When a neutral Sn interstitial in SnSi4C5 (space group I-4m2) (50-atom cell) is calculated with PBE, the maximum displacement of a host atom from its unrelaxed position is 1.569 Å. We ran vdW-DF-cx on a 2D form of r-boron nitride (space group R3m) (1 ML) and found that its IP is 6.0 eV. We ran r²SCAN on Li2NbBiO6 (space group R3) and found that its computed largest spacing between adjacent energy levels near the Fermi level is 1.939 eV and its computed energy gap between occupied and unoccupied states is 1.911 eV. When silver substituting for rhodium (14-fold site) in Li2ZrRh4Bi (space group R-3m) (25% Ag doping) is calculated with LAK, the electronic density of states near the Fermi level (within about 0.4 eV) is 0.421 states/eV per atom. When a 2D form of Hf2ZrSe6 (space group C2/m) (N = 2 layers) is calculated with PET-OMat-S+D3(BJ) (machine-learned potential), the cleavage energy is 0.5 J/m². When a (11-20)-oriented surface of MoN (molybdenum mononitride) (space group P6_3/mmc) (5.7 Å thick film) is calculated with PBE, the mean nearest-neighbour distance is 2.081 Å, the geometric slab thickness excluding atomic radii is 4.116 Å and the closest atom–atom distance is 2.069 Å. We ran PBEsol on a (001)-oriented surface of CrB-type nickel monoboride (7.5 Å thick film) and found that its E_vac − EF is 5.2 eV. When the (100) surface of TiVGeSi3 (space group C2) (6.2 Å film) is calculated with PBE, the electronic density of states near the Fermi level (within about 0.2 eV) is 0.708 states/eV per atom. When In2Ga2AlP5 (space group R3m) is calculated with PBEsol, the lattice constant a is 3.971 Å, the length of lattice vector c is 48.84 Å, the D_calc is 4.115 g/cm3, the mean nearest-neighbour distance is 2.392 Å and the closest atom–atom distance is 2.346 Å. We ran LDA on the (100) surface of NbW (space group Cmmm) (9.6 Å film) and found that its electronic density of states near the Fermi level (within about 0.2 eV) is 1.233 states/eV per atom. We ran HSE06 on LiSbS2 (space group C2/c) and found that its computed band-gap energy is 0.0 eV. When a neutral vacancy on the silicon sublattice (4-fold site) in LaIrSi3 (space group I4mm) (25-atom supercell, elemental reference states) is calculated with PET-OMat-S (machine-learned potential), the energy of formation is 2.1 eV. When CuSn4 (space group Ccce) is calculated with PBE, the frequency of the lowest Γ-point optical mode (negative values denote imaginary frequencies) is 31.91 cm⁻¹. When molybdenum substituting for zirconium in ZrTaSi2 (space group R-3m) (1 out of 7) is calculated with r²SCAN, the lattice constant a is 3.700 Å, the length of lattice vector c is 18.01 Å, the mean dopant–neighbour distance over the 6 closest atoms is 2.494 Å and the ΔV/V (per-atom volumes) is -2.204 %. When a neutral vacancy on the lead sublattice in Li4PbSe2I2 (space group P4/mmm) (36-atom simulation cell) is calculated with PBE (remark: doubtful: the moment doesn't fit the electron count, so bands are partly filled on this k-mesh), the net μ_spin per cell is 0.903 μB and the largest local spin magnetic moment μ_spin is 0.206 μB. We ran PBE0 on a neutral yttrium-on-thallium antisite in antiperovskite Y3TlC (40-atom simulation cell) (remark: doubtful) and found that its computed largest spacing between adjacent energy levels near the Fermi level is 0.757 eV and its computed energy gap between occupied and unoccupied states is 0.757 eV.